D03 CoFe3 (Fm-3m, cubic) was studied in r2SCAN, where its cell volume per atom equals 11 Å³ per atom.
Within r2SCAN, Sr2OBr2 (Ibam) is found to have a cell volume per atom of 28 Å³ per atom.
orthorhombic Ni2ReNb5B6 (Amm2, orthorhombic) was studied in r2SCAN, where its cell volume per atom equals 11 Å³ per atom.
TaFeAs (F-43m) was studied in r2SCAN, where its cell volume per atom equals 15 Å³ per atom.
hexagonal Al4GaNb (P6_322, hexagonal) was studied in r2SCAN, where its cell volume per atom equals 16 Å³ per atom.
MoOS (R3m) was studied in r2SCAN+rVV10, where its cell volume per atom equals 14 Å³ per atom.
orthorhombic AgCs3 (Cmcm, orthorhombic) was studied in r2SCAN, where its cell volume per atom equals 85 Å³ per atom.
Within r2SCAN, GaAl3O6 (P-1) is found to have a cell volume per atom of 10 Å³ per atom.
Within r2SCAN, CsHgAlTe3 (P21/c) is found to have a cell volume per atom of 42 Å³ per atom.
monoclinic In3Se2S2 (C2/m, monoclinic) was studied in r2SCAN, where its cell volume per atom equals 24 Å³ per atom.
rhombohedral (NO)(PF6) (nitrosonium hexafluorophosphate) (R3, rhombohedral) was studied in r2SCAN+rVV10, where its cell volume per atom equals 11 Å³ per atom.
Within r2SCAN, orthorhombic InCd12Na (Ima2, orthorhombic) is found to have a cell volume per atom of 24 Å³ per atom.
Zn4AlSbTe4 (R3m) was studied in HSE06+D3, where its cell volume per atom equals 28 Å³ per atom.
Within r2SCAN, orthorhombic Ga2BeO4 (Pnma, orthorhombic) is found to have a cell volume per atom of 9 Å³ per atom.
Within r2SCANh, orthorhombic Al5Ga2P5S3 (Pmc2_1, orthorhombic) is found to have a cell volume per atom of 21 Å³ per atom.
triclinic BiKCl4 (P-1, triclinic) was studied in r2SCAN+rVV10, where its cell volume per atom equals 28 Å³ per atom.
monoclinic SnRuMn (P2_1/m, monoclinic) was studied in r2SCAN, where its cell volume per atom equals 16 Å³ per atom.
orthorhombic ZnRbP (Cmce, orthorhombic) was studied in r2SCAN+rVV10, where its cell volume per atom equals 27 Å³ per atom.
Within r2SCAN, MgZn2O3 (R3m) is found to have a cell volume per atom of 12 Å³ per atom.
Within r2SCAN+rVV10, GaAlGeSiAs2 (P3m1) is found to have a cell volume per atom of 22 Å³ per atom.
Within r2SCAN, MgSnAsP (R3m) is found to have a cell volume per atom of 21 Å³ per atom.
Within r2SCAN, cubic SnIn3N4 (P-43m, cubic) is found to have a cell volume per atom of 16 Å³ per atom.
Within r2SCAN, trigonal TiUPa (P-3m1, trigonal) is found to have a cell volume per atom of 20 Å³ per atom.
Within r2SCAN+U, monoclinic TaTiO4 (C2, monoclinic) is found to have a cell volume per atom of 11 Å³ per atom.